Q: What does PET-MAD-S 1.6 (machine-learned potential) give for niobium tungsten molybdenum silicide (NbWMoSi6) [Fmm2] (remark: without LO-TO splitting)?
A: The highest phonon wavenumber at q = 0 (without LO–TO splitting) is 412 cm-1.

Q: What does TPSS give for titanium molybdenum silicide (TiMoSi2) [Pmm2] ((001) in-plane biaxial strain of +1.5%)?
A: The electronic DOS in a window of about ±0.2 eV centered on the Fermi energy is 0.446 states/eV per atom and the average vF is 5.423 10⁵ m/s.

Q: What does DFT-PBEsol give for Hg2SSe [P-4m2]?
A: The V/N is 27.3 Å³ per atom.

Task: estimate the DFT (LDA) result for lead palladium mercury oxide (Pb2PdHgO4) [P4/mmm] (remark: doubtful: it relaxed to a cell whose proportions differ from the given one's by over 8%).
Answer: electronic DOS in a window of about ±0.2 eV centered on the Fermi energy 0.185 states/eV per atom